First-principles data

With ωB97M-V without VV10//ωB97X-D3(BJ), we obtain for gaseous Si(nPr)F3 (name: trifluoro(propyl)silane) a permanent dipole moment (PDM) of 2.62 D. Calculations on an isolated system of one neutral gallium atom and one neutral bromine atom (most stable electronic state found, plus sign indicates excess positive charge on the Br side) with scalar-relativistic r2SCAN yield a dipole moment at R = 0.25 Å of 4.66 D, a dipole moment at R = 0.3 Å of 3.73 D, a dipole moment at R = 0.35 Å of 3.51 D, a dipole moment at R = 0.4 Å of 2.88 D, a dipole moment at R = 0.45 Å of 2.38 D and a dipole moment at R = 0.5 Å of 1.41 D. With ωB97M-V without VV10//ωB97X-D3(BJ), we obtain for gaseous IrCp(CO)(NH3) (name: ammine(carbonyl)(cyclopentadienyl)iridium) a permanent dipole moment (PDM) of 4.85 D. Calculations on an isolated system of one neutral chlorine atom and one neutral lanthanum atom (most stable electronic state found, plus sign indicates excess positive charge on the La side) with scalar-relativistic r2SCAN yield a dipole moment at R = 0.6 Å of -2.30 D, a dipole moment at R = 0.7 Å of 0.35 D, a dipole moment at R = 0.8 Å of 2.04 D, a dipole moment at R = 0.9 Å of 1.88 D, a dipole moment at R = 1 Å of 3.24 D and a dipole moment at R = 1.1 Å of 4.10 D. With PBE0-D3(BJ), we obtain for gaseous Cu(acac)(thf) (acac: acetylacetonato, thf: tetrahydrofuran) a dipole moment of the molecule, μ of 4.36 D, an energy of the highest occupied molecular orbital of -4.86 eV, a theoretical energy difference between the LUMO and the HOMO of 4.44 eV, a zero-point vibrational energy of 607.2 kJ/mol, an entropy at 298 K and standard pressure of 534 J/(mol K) and a harmonic vibrational frequency of the most intense IR band of 1657 1/cm. With PBE0-D3(BJ), we obtain for gaseous PbH (remark: spin-orbit coupling is treated only roughly) a dipole moment of the molecule, μ of 1.05 D, an energy of the highest occupied molecular orbital of -4.74 eV, a theoretical energy difference between the LUMO and the HOMO of 1.78 eV, a zero-point vibrational energy of 9.6 kJ/mol, an entropy at 298 K and standard pressure of 221 J/(mol K) and a harmonic vibrational frequency of the most intense IR band of 1610 1/cm. Calculations on gaseous IrO2I (name: iododioxoiridium) with ωB97M-V without VV10//ωB97X-D3(BJ) yield a permanent dipole moment (PDM) of 0.51 D. Calculations on gaseous RuOF with PBE0-D3(BJ) (remark: a ground state's spin is unsure) yield a static dipole moment of 0.70 D, a HOMO level of -6.85 eV, a theoretical ε_LUMO − ε_HOMO of 3.08 eV, a ZPE of 11.3 kJ/mol and an entropy S°(T) at T = 298 K of 280 J/(mol K). Calculations on an isolated system of one neutral magnesium atom and one neutral selenium atom (most stable electronic state found, plus sign indicates excess positive charge on the Se side) with scalar-relativistic r2SCAN yield a dipole moment at R = 1.1 Å of -1.25 D, a dipole moment at R = 1.2 Å of -1.89 D, a dipole moment at R = 1.3 Å of -2.69 D, a dipole moment at R = 1.4 Å of -3.56 D, a dipole moment at R = 1.5 Å of -4.39 D and a dipole moment at R = 1.6 Å of -5.10 D. With ωB97M-V without VV10//ωB97X-D3(BJ), we obtain for gaseous SiMe3(NiPr2) (name: (diisopropylamino)trimethylsilane) a permanent dipole moment (PDM) of 0.51 D. Calculations on gaseous SnHEt3 with PBE0-D3(BJ) yield a dipole moment of the molecule, μ of 0.68 D, an energy of the highest occupied molecular orbital of -7.16 eV, a theoretical energy difference between the LUMO and the HOMO of 6.95 eV, a zero-point vibrational energy of 528.8 kJ/mol, an entropy at 298 K and standard pressure of 463 J/(mol K) and a harmonic vibrational frequency of the most intense IR band of 1872 1/cm. With scalar-relativistic r2SCAN, we obtain for an isolated system of one neutral tantalum atom and one neutral thallium atom (most stable electronic state found, plus sign indicates excess positive charge on the Tl side) a dipole moment at R = 1.6 Å of -2.68 D, a dipole moment at R = 1.8 Å of -1.79 D, a dipole moment at R = 2 Å of -1.00 D, a dipole moment at R = 2.2 Å of -1.21 D, a dipole moment at R = 2.4 Å of -1.24 D and a dipole moment at R = 2.6 Å of 0.37 D. With PBE0-D3(BJ), we obtain for gaseous Ru(CO)4(PMe3) a dipole moment of the molecule, μ of 5.46 D, an energy of the highest occupied molecular orbital of -6.27 eV, a theoretical energy difference between the LUMO and the HOMO of 5.54 eV, a zero-point vibrational energy of 388.9 kJ/mol, an entropy at 298 K and standard pressure of 539 J/(mol K) and a harmonic vibrational frequency of the most intense IR band of 2044 1/cm. With ωB97M-V without VV10//ωB97X-D3(BJ), we obtain for gaseous GaCl2(NH3) (name: amminedichlorogallium) a permanent dipole moment (PDM) of 5.82 D. Calculations on an isolated system of one neutral krypton atom and one neutral indium atom (most stable electronic state found, plus sign indicates excess positive charge on the In side) with scalar-relativistic r2SCAN yield a dipole moment at R = 2.2 Å of -3.77 D, a dipole moment at R = 2.4 Å of -3.05 D, a dipole moment at R = 2.6 Å of -2.38 D, a dipole moment at R = 2.8 Å of -1.80 D, a dipole moment at R = 3 Å of -1.33 D and a dipole moment at R = 3.25 Å of -0.89 D. With PBE0-D3(BJ), we obtain for gaseous ZnCl2(thf) (thf: tetrahydrofuran) a dipole moment of the molecule, μ of 5.97 D, an energy of the highest occupied molecular orbital of -8.29 eV, a theoretical energy difference between the LUMO and the HOMO of 7.51 eV, a zero-point vibrational energy of 319.5 kJ/mol, an entropy at 298 K and standard pressure of 432 J/(mol K) and a harmonic vibrational frequency of the most intense IR band of 940 1/cm. Calculations on gaseous Si(NH2)3(OCH2CH3) with ωB97X-D3(BJ) yield an electric dipole magnitude of 1.07 D. With scalar-relativistic r2SCAN, we obtain for an isolated system of one neutral calcium atom and one neutral zirconium atom (most stable electronic state found, plus sign indicates excess positive charge on the Zr side) a dipole moment at R = 0.25 Å of 2.12 D, a dipole moment at R = 0.3 Å of 1.18 D, a dipole moment at R = 0.35 Å of 2.59 D, a dipole moment at R = 0.4 Å of 1.74 D, a dipole moment at R = 0.45 Å of 1.37 D and a dipole moment at R = 0.5 Å of 1.24 D. With ωB97M-V without VV10//ωB97X-D3(BJ), we obtain for gaseous ScCl3(NCMe) (name: (acetonitrile)trichloroscandium) a permanent dipole moment (PDM) of 9.93 D. With PBE0-D3(BJ), we obtain for gaseous Ta(NEt)(NH2)3 a dipole moment of the molecule, μ of 1.37 D, an energy of the highest occupied molecular orbital of -6.62 eV, a theoretical energy difference between the LUMO and the HOMO of 6.19 eV, a zero-point vibrational energy of 382.7 kJ/mol, an entropy at 298 K and standard pressure of 455 J/(mol K) and a harmonic vibrational frequency of the most intense IR band of 653 1/cm. With ωB97X-D3(BJ), we obtain for gaseous CH3C(O)OH an electric dipole magnitude of 1.77 D. Calculations on gaseous V(tBu)Cl3 with PBE0-D3(BJ) yield a dipole moment of the molecule, μ of 4.50 D, an energy of the highest occupied molecular orbital of -7.36 eV, a theoretical energy difference between the LUMO and the HOMO of 3.84 eV, a zero-point vibrational energy of 326.9 kJ/mol, an entropy at 298 K and standard pressure of 462 J/(mol K) and a harmonic vibrational frequency of the most intense IR band of 471 1/cm. With ωB97M-V without VV10//ωB97X-D3(BJ), we obtain for gaseous HfCpCl (name: chloro(cyclopentadienyl)hafnium) (remark: a ground state's spin is unsure; spin-contaminated) a permanent dipole moment (PDM) of 3.52 D. With scalar-relativistic r2SCAN, we obtain for an isolated system of one neutral zinc atom and one neutral thallium atom (most stable electronic state found, plus sign indicates excess positive charge on the Tl side) a dipole moment at R = 0.35 Å of -0.05 D, a dipole moment at R = 0.4 Å of -2.61 D, a dipole moment at R = 0.45 Å of -4.30 D, a dipole moment at R = 0.5 Å of -4.74 D, a dipole moment at R = 0.6 Å of -3.36 D and a dipole moment at R = 0.7 Å of -2.31 D.